Computed values

According to HSE06 on r2SCAN geometries, GaP (F-43m) with 6.25% of the Ga atoms replaced by Ge (1.5×10²¹ cm⁻³) (periodic charge-neutral doping, pristine r2SCAN lattice constants, SOC not included) (remark: not checked against measurements; its carriers are neither clearly free nor bound) has a shift of the valence band edge on doping (aligned at the host's cores) of -0.069 eV, a spectral weight kept by the valence band edge of 99 % and a share of the valence band edge on Ge of 1.0 %. According to hybrid DFT (HSE06), the Si-vacancy pair (Si<sub>Ga</sub>–V<sub>Ga</sub>) in ZB GaAs (net charge 0, spin quantum number 1, approx. C1 local symmetry) (remark: the ground state is unsure) has a net spin on all the As atoms of 1.74 electrons, a net spin on all the Ga atoms of 0.25 electrons and a net spin on all the Si atoms of 0.01 electrons. At the DD-PBE0 on HSE06 geometries level, Al on Si's site next to Au on Si's site in diamond cubic Si in Fd-3m (charge 0, spin 1, about C3v symmetry, nucleus: Si with 3 Si at 2.34 to 2.37 Å and 1 Al at 2.43 Å, 4.05 Å from the atom with the most spin, mean of 3 alike) (remark: the ground state is unsure) shows a net spin on the atom (in its Voronoi cell) of 0.035 electrons. At the hybrid DFT (HSE06) level, Co substituting for Y in cubic Y<sub>2</sub>O<sub>3</sub> (charge -2, spin 1, on the Y site with 6 O at a mean 2.28 Å, about C1 symmetry, nucleus: O with 1 Co at 2.01 Å and 3 Y at 2.23 to 2.30 Å, 2.01 Å from the atom with the most spin) shows a principal ¹⁷O hyperfine value (smallest in size) of -1.32 MHz, a principal ¹⁷O hyperfine value (middle in size) of -3.98 MHz, a principal ¹⁷O hyperfine value (largest in size) of -5.88 MHz and a core-polarization part of the isotropic ¹⁷O hyperfine coupling of 0.93 MHz. At the DFT (r2SCAN) level, the bound C–vacancy pair, with the vacancy on the W site, in tungsten nitride WN in Pm-3m, no. 221 (remark: not checked against measurements) shows a log10 of the vacancies per host atom needed to trap half of the C (100 °C) of -15.4, a log10 of the vacancies per host atom needed to trap half of the C (400 °C) of -9.0 and a log10 of the vacancies per host atom needed to trap half of the C (800 °C) of -6.0. According to r2SCAN on HSE06 geometries, Mg on Hf's site next to N on O's site in HfO2 in Pca21 (charge +2, spin 1/2, on the O site with 3 Hf at a mean 2.10 Å, about C1 symmetry, nucleus: Mg with 6 O at 1.93 to 2.36 Å and 1 N at 2.29 Å, part of the defect, 2.29 Å from the atom with the most spin) (remark: the electron may be partly the host's own) has a quadrupole coupling eQVzz/h of ²⁵Mg of 12.9 MHz and a net spin on the atom (in its Voronoi cell) of 0.004 electrons. At the r2SCAN+rVV10//rev-vdW-DF2 level, dissociation of adsorbed CH<sub>2</sub>CH<sub>2</sub>NCH<sub>2</sub> into CH<sub>2</sub>CHNCH<sub>2</sub>* and H* on Al-terminated Ni<sub>2</sub>Al<sub>3</sub>(10-11) (remark: not checked against measurements) shows a reaction energy (each species adsorbed separately) of -0.30 eV. At the r2SCAN+rVV10//rev-vdW-DF2 level, TaF<sub>4</sub> adsorbed on the Si-terminated TaSi<sub>2</sub>(10-12) surface precovered with 15.7 Si atoms/nm² (cell cross-section 1.53 nm^2) (remark: the same calculation in rev-vdW-DF2 missed its lab check on clean surfaces; the surface itself rearranges; the layer rearranges into a lower form than its reference; the layer is metastable) shows an adsorption energy (negative if bound) of -1.90 eV. At the RPBE//rev-vdW-DF2 level, the reaction H2* → 2 H* on Ni/Si-terminated NiSi(010) (axes b < a < c) shows an energy of the transition state relative to the gas-phase reactant of 0.50 eV. According to HSE06 on r2SCAN geometries, a Ga atom (bonded to 4 O at 1.83 to 1.87 Å) in non-crystalline Ga-Zn oxide of metal composition Ga:Zn = 1:5 (quenched structure 4, no defects) (remark: such values missed their lab check; a learned potential made the glass) has a quadrupole coupling C_Q of ⁷¹Ga of -16.0 MHz. At the r2SCAN molecular dynamics level, one impact of a neutral 35 eV Ar atom on reconstructed adsorbate-free β-Si<sub>3</sub>N<sub>4</sub>(0001) (target at 0 K, bombarded at normal incidence, line of incidence 1.78 Å from N (0.8 Å below the surface) and 0.46 Å from Si (1.9 Å below), depth zero at the highest host atom, negative on the vacuum side) (remark: one trajectory, not a mean) shows a kinetic energy of the slab (at 172.6 fs) of 8.41 eV and a kinetic energy of the slab (at 213.4 fs) of 8.46 eV. At the r2SCAN+rVV10 level, the etch step (*O)3Si(OCH3) + HF(g) + H2O(g) → (*O)3SiF + CH3OH(g) + H2O(g) (HF replacing OCH3, with H2O as the proton's relay) on (101) α-cristobalite SiO<sub>2</sub> bearing 4.9 OCH<sub>3</sub> groups per nm² (supercell cross-section 1.63 nm²) shows a change in the cell's outward dipole (after the step, with any gaseous product gone, from the surface before the step) of -0.07 e Å. At the rev-vdW-DF2 level, an ordered monolayer of the carboxylic acid C13H26O2 (R-COOH → RCOO* + ½ H2, R = dodecyl) on clean Nb(110) (remark: this kind of calculation missed its lab check; at one density or more, a carboxylate has bent over, and binds through its carbon too) shows a packing density with the lowest energy per molecule (out of 3.72, 4.34 and 5.21) of 3.72 molecules/nm². According to rev-vdW-DF2, an ordered monolayer of the phosphonic acid C11H23O3P (R-PO(OH)2 → RPO3H* + ½ H2, R = undec-10-enyl) on bare NiAl(110) surface (4.33 × 10¹⁴ molecules/cm², 1 per cell) (remark: this kind of calculation missed its lab check) has a monolayer thickness (from the uncoated surface's top atom to the molecules', not counting H) of 14.3 Å. According to TASK, an O vacancy with added H near the interface of amorphous HfO2 on amorphous SiO2 (model 2) (0.3 Å into the amorphous HfO2 from interface 1) (remark: one site in one model; the passivant doesn't stay bonded at the defect; an unsure charge correction; the same calculation in HSE06 missed its lab check) has a transition level above valence band of amorphous HfO2 (+3/+1) of 2.45 eV. At the PBE0-D3(BJ)//ωB97X-D3(BJ) level, the formation of IrH(CH<sub>2</sub>CHCH<sub>2</sub>)I(CO)<sub>2</sub> from Ir(CH<sub>2</sub>CHCH<sub>2</sub>)(CO)<sub>2</sub> and HI by gas-phase oxidative addition (remark: the same calculation in ωB97M-V missed its lab check on transition metals' reaction enthalpies; the path may end in a higher isomer of the product) shows a reaction enthalpy at 298 K of -113.2 kJ/mol. At the transition-state theory on PBEsol with r2SCAN+rVV10's prefactor level, a lone Cl adatom on bare wurtzite ZnO(10-10) (remark: the same calculation in r2SCAN+rVV10 missed its lab check on barriers) shows a rate per path of hopping in the second easiest direction (25 °C) of 2.2e-07 s⁻¹, a rate per path of hopping in the second easiest direction (100 °C) of 0.0020 s⁻¹, a rate per path of hopping in the second easiest direction (250 °C) of 70 s⁻¹ and a rate per path of hopping in the second easiest direction (400 °C) of 23000 s⁻¹. According to ωB97M-V/SMD//B3LYP-D4, INT2 for In–As cleavage by HF in the InAs cluster model In(OH)<sub>2</sub>(H<sub>2</sub>O)-AsH<sub>2</sub> in aqueous solution (no further explicit waters, etchant at 1 mol/L, a path on which the metal first binds the new group; at this point: with the bond whole and a new group other than water on the metal) has a In-As Wiberg bond order (bond to the leaving group) of 0.57, an intrinsic atomic orbital charge on the central In of 1.49 e, an intrinsic atomic orbital charge on the leaving As of 0.32 e and a In-F Wiberg bond order (new bond) of 0.40. At the DFT (r2SCAN) level, Sn segregant at the Ta-terminated Mo(110)/WC-type TaN(0001) coincidence interface (1 solute per 1.05 nm², 15:14 surface unit cell match, twist angle 0.4°, TaN strain 1.4% and -0.7%) (remark: not checked against measurements; an idealized interface, with no sites tried inside the TaN; the host has moments that may be an artifact) shows a free-surface segregation energy from a substitutional site in bulk Mo (negative if bound) (solute on the TaN fracture surface) of -1.85 eV. According to DFT (r2SCAN), migration of the Au interstitial in Ti<sub>2</sub>CN in I4<sub>1</sub>/amd, no. 141 (alloy with an ordered atomic arrangement) has a Bader charge of Au (at the transition state) of -0.08 e, a magnetic moment of Au (at the transition state) of 0 μB, a relaxation volume (at the transition state) of 29.2 Å³, a shortest Au-N distance (at the transition state) of 1.93 Å, a shortest Au-C distance (at the transition state) of 1.95 Å and a shortest Au-Ti distance (at the transition state) of 2.19 Å. At the r2SCAN on r2SCAN+rVV10 geometries level, one N2 molecule in Si<sub>52</sub>N<sub>56</sub>H<sub>16</sub> model of Si-rich a-SiN:H with 13% hydrogen content (at the minimum-energy site of one simulation cell, centre 2.24 Å from the closest atom of the guest-free glass, closest contact N···H = 2.14 Å) (remark: not checked against measurements; the glass is a bond-switching model; for the intact gas, which may also react with the glass) shows a solution energy (from the free gas, negative if bound) of 0.42 eV. At the LAK on r2SCAN geometries level, an O atom (bonded to 1 In, 1 Ga and 1 Zn; 3.87 Å from the defect) at interstitial H (charge -1; as a hydroxyl; nearest metals Zn at 2.5 Å, Zn at 2.6 Å, In at 2.8 Å, Ga at 2.9 Å and Zn at 3.1 Å) in amorphous InGaZnO4 of low density (5.24 g/cm³) (remark: such values missed their lab check; a learned potential made the glass; the structure isn't a minimum in HSE06; metals trap two of the electrons, and in HSE06 such forms are almost never as stable as charge +1) shows a quadrupole coupling C_Q of ¹⁷O of 3.54 MHz. At the r2SCAN with semicore states level, amorphous In-Ga oxide (In:Ga = 1:1) (defect-free) (remark: such values missed their lab check; a learned potential made the glass) shows a mean size of the quadrupole coupling C_Q of ⁷¹Ga (highest of 8 quenched samples) of 19.1 MHz and a scatter (1σ) of the mean size of the quadrupole coupling C_Q of ⁷¹Ga (over 8 quenched samples) of 0.9 MHz. At the level of a mean-field microkinetic model on r2SCAN+rVV10//rev-vdW-DF2 (worse than guessing on published processes), thermal ALD of ZrAl3 on Al-terminated D023-ZrAl3(110) from ZrCl4, then AlH3(N(CH3)3) (doses: 10 Pa for 2 s then 100 Pa for 10 s, with 5 s purges) (remark: this model missed its lab check; some by-products' volatility is assumed; the cycles deposit an excess of the co-reactant's metal; the co-reactant alone keeps depositing its own metal; not yet steady) shows a net Al growth per cycle (200 °C) of 140000 atoms/nm² and a net Zr growth per cycle (200 °C) of 0.0093 atoms/nm².